compound & system & theory & ionisation energy [eV] \\
\hline
6H-A phase of Ba3NiSb2O9(10-11) surface & terminated by a half-occupied layer of Ni, with Ba2O5 beneath, from the bulk band edges & r²SCAN+U & 5.42 \\